Simulation summary

crystal & space group & case & theory & remark & result \\
\hline
the gas-phase ion-pair formation e⁻ + MoO2(NEtMe) → MoO(NEtMe)⁺ + O⁻ + e⁻ & - & - & ωB97M-V//ωB97X-D3(BJ) & not checked against measurements & thermochemical threshold energy at 0 K 12.06 eV \\
model native oxide of Mo: a-MoO$_3$, 4.1 OH nm⁻² & - & reaction O-H* + HfCp2Me2 → O-Hf(C5H5)Me2* + CpH (HfCp2Me2 = bis(cyclopentadienyl)dimethylhafnium), 1.46 nm² cell, gas at 10 Pa & transition-state theory on rev-vdW-DF2//r2SCAN+rVV10 & this method missed its lab check on sticking probabilities; an upper limit; from a constrained structure, not a true saddle; one patch of a glass that a learned potential made; with estimated vibrations & log10 of the rate constant of the reaction from the adsorbed state in s⁻¹ (250 °C) 2.4 \\
amorphous Si$_{28}$B$_6$P$_4$O$_{75}$ (BPSG, 3 B : 2 P : 14 Si) & - & reaction P-O + HF → P-F + H-O of one molecule with one P-O bond, at one 1.57 Å bond picked for a low transition state and for a low product, with the attacked P bonded to 4 O, and the leaving O to 1 P and 1 Si at an angle of 151° to the bond & rev-vdW-DF2 on r2SCAN+rVV10 geometries & the same calculation in r2SCAN+rVV10 missed its lab check on reaction energies; the glass is a bond-switching model & reaction energy (from the free gas and the empty glass, negative if favourable) -0.57 eV \\
methylated amorphous SiO2 (a model of SiOCH), with 2.8 Si-CH3 and 1.4 OH per nm² & - & reaction OH* + APTES → C9H22NO3Si* + H2O (APTES = (3-aminopropyl)triethoxysilane), 1.45 nm² cell & r2SCAN+rVV10 & one patch of a glass that a learned potential made; the slab may have a lower form & H-O distance at the transition state (a bond that the reaction forms) 1.21 Å; Si-N distance at the transition state (a bond that the reaction forms) 1.83 Å; N-H distance at the transition state (a bond that the reaction breaks) 1.31 Å; Si-O distance at the transition state (a bond that the reaction breaks) 1.93 Å; lower bound on the transition state's imaginary frequency 1090 cm-1 \\
bare Ru(0001) surface & - & reaction HfCl4 → HfCl3* + Cl* at a full inhibitor layer of pyridine (bound by pyridine → pyridine*; 2.5 per nm²), less one molecule per cell,, 1.57 nm² cell & r2SCAN+rVV10 & an unconfirmed saddle; the inhibitors move aside, over an unknown barrier & reacting Hf-Cl distance at the transition state 3.01 Å; reacting Hf-Ru distance at the transition state 2.84 Å; reacting Cl-Ru distance at the transition state 2.98 Å \\
Hf + Os system (two neutral atoms in free space) & - & lowest electronic state found, relative to the separate atoms & scalar-relativistic PBE0 & not checked against measurements; lacks spin-orbit coupling, which matters here & interaction energy (1.8 Å apart) -2.407 eV; interaction energy (2 Å apart) -4.490 eV \\
4H-SiC & P63mc & C on Si's site next to interstitial H, on the hexagonal site of Si, net spin 0 μB at charge +1 and 1 μB at charge 0, in a metastable form at charge +1 & DD-r2SCAN & such values missed their lab check & emission width at 0 K (electron capture at charge +1) 0.41 eV; emission width at 0 K (hole capture at charge 0) 0.42 eV \\
rutile germanium dioxide & P4$_2$/mnm, no. 136 & Zn substituting for Ge (ZnGe) & HSE06 & the host's gap may be too narrow & transition level above valence band (-1/-2) 1.03 eV; transition level below conduction band (-1/-2) 2.78 eV \\
splitting of chemisorbed CHNH$_2$ into adsorbed CHNH and a hydrogen adatom on Al-terminated RuAl(100) & - & - & optB88-vdW//rev-vdW-DF2 & the same calculation in rev-vdW-DF2 missed its lab check & activation barrier from the adsorbed reactant 0.76 eV \\
otherwise pristine 2×1-reconstructed silicon (001) surface & - & band of the bend of GeH bonded to three Si (2 modes per cell) at the reacting site before the step Cl* + H* → HCl(g) (at neighbouring atoms of two dimers in one row (Ge-Cl and Ge-H)), 2.4 nm² cell & rev-vdW-DF2 & not checked against measurements & infrared intensity (per cell, field normal to the surface) 0.0 km/mol \\
one palladium atom on a free-standing graphene sheet with a four-atom vacancy (a carbon atom and its three bonded neighbours removed) & - & where it lands & r2SCAN+rVV10 & - & Bader charge of Pd 0.43 e; shortest Pd-C distance 1.91 Å \\
cation-codoped polar orthorhombic ZrO$_2$ containing Y (12.5% of cation sites) and Mo (6.25% of cation sites) & - & stress-free, one quasi-random Zr26Y4Mo2O64 cell, uniform polarization reversal with oxygen crossing the cation planes, through Pbcm & LDA & not checked against measurements & switching barrier 148.4 meV per formula unit; energy of the reversed state relative to the start, with the dopants left in place 2.5 meV per formula unit; spontaneous polarization (half the charge switched along c) 69.7 μC/cm² \\
B19 WIr & - & axes b < a < c & r2SCAN + Boltzmann transport with electron-phonon scattering & this method missed its lab check & phonon-limited resistivity at 295 K (along a) 11.7 μΩ cm; phonon-limited resistivity at 295 K (along b) 11.6 μΩ cm; phonon-limited resistivity at 295 K (along c) 11.6 μΩ cm; phonon-limited resistivity at 295 K (from the conductivity's mean over directions) 11.7 μΩ cm; electron mean free path at 295 K, as ρλ over the phonon-limited resistivity 6.60 nm \\
amorphous phase of InGaZnO$_4$ (3 K/ps quench) & - & Ga atom (bonded to 4 O; 3.61 Å from the defect) at interstitial H (charge -1; as H on metal; nearest metals In at 1.7 Å, Zn at 2.5 Å, Ga at 2.7 Å, Ga at 2.7 Å and Ga at 3.6 Å) & r2SCAN & not checked against measurements; a learned potential made the glass; usually not the lowest form at this charge; includes a lasting rearrangement of the glass; without the cell's charged background, about 0.2 eV higher per unit of positive charge; with the core hole its sign may differ & initial-state Ga 1s binding-energy shift (relative to its element's mean in the defect-free film) -0.18 eV; initial-state Ga 1s binding-energy shift (relative to the same atom without the defect) -0.05 eV \\
amorphous Al2O3 with 7.2 OH per nm² & - & reaction [C2H3O2]* + Mo(cht)(CO)3 → [C2H3O2]Mo(cht)(CO)2* + CO (Mo(cht)(CO)3 = tricarbonyl(cycloheptatriene)molybdenum) at a full inhibitor layer of acetic acid (bound by AcOH + OH* → C2H3O2* + H2O; 5.4 per nm²), 1.11 nm² cell, gas at 10 Pa & transition-state theory on HSE06-D3(BJ)//r2SCAN+rVV10 & not checked against measurements; one patch of a glass that a learned potential made; the reference layer relaxed to a lower form; the slab has a lower form; with estimated vibrations & Arrhenius activation energy of desorption of the gaseous product (250 °C) 0.23 eV; log10 of the rate constant of desorption of the gaseous product in s⁻¹ (250 °C) 12.1 \\
tantalum & Im$\bar{3}$m, no. 229 & off-center H_Ta & LAK + defect scattering theory & - & residual resistivity in the dilute limit 6.84 μΩ cm per at.% \\